| Formula | Symmetry | System | Functional | Remark | Result |
|---|---|---|---|---|---|
| Nb3Ru4Al | R-3m | - | optB88-vdW | doubtful: the average over energy may be far from the value at the Fermi level itself, and can even change the other way | density of states within about 0.2 eV of the Fermi energy 0.921 states/eV per atom |
| Mn3CuAl4 | #47 | +2.4% biaxial strain in the (001) plane | BLYP | - | density of states within about 0.2 eV of the Fermi energy 0.883 states/eV per atom; spin polarisation in the vicinity of the Fermi level -42.17 %; maximum local spin moment 1.868 μ_B |
| MnP-type palladium monosilicide | #62 | at 3 GPa | DFT-r2SCAN | - | density of states within about 0.2 eV of the Fermi energy 0.230 states/eV per atom; Hill-averaged shear modulus GH 73.11 GPa; Hill-averaged Young's modulus 193.1 GPa; Hill-averaged Poisson ratio 0.321; longitudinal acoustic velocity (polycrystalline average) 6.006 km/s; transverse sound velocity vt of the polycrystalline aggregate 3.085 km/s |
| HfFeGa2 | #63 | - | DFT-HSE06 | - | density of states within about 0.2 eV of the Fermi energy 0.280 states/eV per atom; spin polarisation in the vicinity of the Fermi level 13.97 %; maximum local spin moment 2.770 μ_B |
| SrBaZrVO6 | #216 | - | DFT-r2SCAN | - | density of states within about 0.2 eV of the Fermi energy 0.345 states/eV per atom; spin polarisation in the vicinity of the Fermi level 100 %; maximum local spin moment 0.979 μ_B |
| Sn2PbBi2 | #139 | - | DFT-r2SCAN | - | density of states within about 0.2 eV of the Fermi energy 0.473 states/eV per atom |
| MnRu2PdCo2 | P4mm | - | DFT-HSE06 | not the ground state | density of states within about 0.2 eV of the Fermi energy 0.429 states/eV per atom; spin polarisation in the vicinity of the Fermi level -21.12 %; maximum local spin moment 3.907 μ_B |
| Co7Al | #225 | - | optB86b-vdW | - | density of states within about 0.2 eV of the Fermi energy 1.337 states/eV per atom; spin polarisation in the vicinity of the Fermi level -63.00 %; maximum local spin moment 1.407 μ_B |
| Sc4Sb2PSe | #123 | on the lattice of Sc4As2PSe | DFT-HSE06 | - | density of states within about 0.2 eV of the Fermi energy 0.205 states/eV per atom; Hill-averaged shear modulus GH 67.61 GPa; Hill-averaged Young's modulus 172.7 GPa; C11 307.2 GPa; C12 38.37 GPa; C13 41.31 GPa |
| Hf4C3 | #166 | - | DFT-r2SCAN | - | density of states within about 0.2 eV of the Fermi energy 0.378 states/eV per atom |
| TaPCl | #8 | -2% biaxial strain in the (001) plane | vdW-DF-C09 | - | density of states within about 0.2 eV of the Fermi energy 0.406 states/eV per atom; energy difference ΔE with respect to the unstrained lattice 6.385 meV atom⁻¹; mean in-plane normal stress in the tension-positive convention -2.489 GPa |
| HfTiAsB | #186 | - | DFT-PBEsol | - | density of states within about 0.2 eV of the Fermi energy 0.336 states/eV per atom; Hill-averaged shear modulus GH 89.89 GPa; Hill-averaged Young's modulus 225.9 GPa; C11 226.4 GPa; C12 95.31 GPa; C13 121.2 GPa |
| Ge5Si4C | #44 | - | GFN1-xTB (tight binding) | - | density of states within about 0.2 eV of the Fermi energy 0.067 states/eV per atom |
| Cu2HgSnS3Te | #8 | - | DFT-r2SCAN | doubtful: the average over energy may be far from the value at the Fermi level itself, and can even change the other way | density of states within about 0.2 eV of the Fermi energy 0.036 states/eV per atom |
| Pt3Te2 | #155 | - | mBEEF | - | density of states within about 0.2 eV of the Fermi energy 0.291 states/eV per atom |
| Ta2Re7 | #164 | - | TM | - | density of states within about 0.2 eV of the Fermi energy 0.751 states/eV per atom |
| Bi4Sb3Se | #6 | - | PBEsol+D3(BJ) | - | density of states within about 0.2 eV of the Fermi energy 0.499 states/eV per atom |
| AuZn2 | Immm | - | DFT-PBEsol | - | density of states within about 0.2 eV of the Fermi energy 0.258 states/eV per atom; mean Fermi speed 11.91 10⁵ m/s; Hill-averaged shear modulus GH 21.10 GPa; Hill-averaged Young's modulus 59.78 GPa; Hill-averaged Poisson ratio 0.416; longitudinal acoustic velocity (polycrystalline average) 3.486 km/s |
| NbMo3CN3 | P3m1 | +2.4% biaxial strain in the (0001) plane | AM05 | - | density of states within about 0.2 eV of the Fermi energy 0.365 states/eV per atom |
| α-molybdenum diboride | - | +0.5% uniaxial strain along [1-100] | HISS | - | density of states within about 0.2 eV of the Fermi energy 0.389 states/eV per atom; mean Fermi speed 8.038 10⁵ m/s; energy difference ΔE with respect to the unstrained lattice 0.286 meV atom⁻¹; uniaxial normal stress (compression negative) 2.218 GPa |
| Mo3IrN | #221 | on the lattice of Cr3IrN | LDA (VWN) | - | density of states within about 0.2 eV of the Fermi energy 0.661 states/eV per atom |
| platinum digermanide (PtGe2) | #58 | - | DFT (LDA) | - | density of states within about 0.2 eV of the Fermi energy 0.365 states/eV per atom |
| YPd5Se | #123 | -1.5% uniaxial strain along [001] | DFT-r2SCAN | doubtful: the k-mesh, or the interpolation on it, may be too coarse | density of states within about 0.2 eV of the Fermi energy 0.451 states/eV per atom |
| NpSbSe | P4/nmm | - | PBEsol+SOC | - | density of states within about 0.2 eV of the Fermi energy 1.915 states/eV per atom; maximum local spin moment 3.353 μ_B; maximum magnitude of the site-projected orbital moment 3.237 μ_B |